First-principles data

Task: estimate the HSE06+D3 result for a sheet of NiO2 (space group P63mc) (2 layers).
Answer: theoretical bandgap 2.91 eV

Q: What does HSE06 give for InGaAlAsSb2 (space group P1)?
A: The theoretical bandgap is 1.03 eV.